formula, symmetry, system, theory, remark, result, measured
Bi2SnS4, Pnma, -, DFT-r2SCAN, -, calculated density 5.84 g/cc; energy relative to the most stable decomposition products 30 meV/atom; cohesive energy 3.22 eV/atom, -
BiMg30O32, P4/mmm, -, DFT-r2SCAN, the magnetic order is undecided, magnetization M 0.0 μB/atom, -
In3GeTe4, R-3m, -, r2SCAN+rVV10, -, bulk modulus K 49 GPa, -
ZnSnF6, R-3, -, DD-r2SCANH with spin-orbit coupling, -, DD-r²SCANH E_g(min. direct) − E_g(fundamental) 0.00 eV, -
Y4ZrN3Cl4, R-3m, -, r2SCAN+D4, -, V/N 19 A^3/atom, -
Cs3CdGaO4, P212121, -, DFT-r2SCAN, -, V/N 22 A^3/atom, -
TiV3O, P4/nmm, compare: mixture, DFT-PBEsol, -, V_0 (PBEsol) 11.58 A^3/atom; E_form at the PBEsol level -1.079 eV/atom; largest magnetic moment on any atom in GGA-PBEsol 0.00 μB, -
rhombohedral graphite (C), R-3m, -, r2SCAN+rVV10, -, formation enthalpy 0.0 eV/atom, "C (diamond, Fd-3m): formation enthalpy 1.897 kJ/mol, or 0.01966 eV/atom (298 K, from graphite)"
SiBAs, Imm2, "temperature: 300, grain: 20", Boltzmann equation in r2SCAN, -, "directionally averaged lattice thermal conductivity κ_L at 300 K from the r2SCAN phonon BTE 127.39 W/(m K); minimum over directions of the lattice thermal conductivity κ_l at 300 K from r2SCAN Boltzmann transport 113.80 W/(m K); κ_L,max/κ_L,min at 300 K (r2SCAN, BTE) 1.34; mean relative spectral width of the phonon modes at 300 K from Boltzmann transport theory at the r²SCAN level 0.20 %; proportion of κ_L due to wave-like phonon tunnelling at 300 K (Boltzmann equation, r2SCAN) 0.00 %; average lattice thermal conductivity at 300 K for a grain size of 20 nm (r2SCAN) 11.3 W/(m K)", -
Ca2(O2)F2, P21/m, -, DFT-HSE06, -, calculated min. direct gap 5.61 eV, -
Si5As6H2, I-43m, -, DFT-r2SCAN, without LO-TO splitting, ω_max(Γ) 2180 cm⁻¹, -
Hf2CSe, P63/mmc, -, DFT-r2SCAN, -, shear modulus G 120 GPa; Young's modulus E 292 GPa, -
NiCr(BO3)2, R-3, -, r2SCAN+U, -, calculated energy gap 0.2 eV, -
IrSn2, Fm-3m, -, DFT-r2SCAN, -, bulk modulus K 129 GPa, -
Ca4HfN4, Cmcm, -, DFT-r2SCAN, -, magnetization M 0.0 μB/atom, -
Li4Ag3Se (110) surface, Cmcm, -, DFT-r2SCAN, -, surface energy σ 0.7 J m-2, -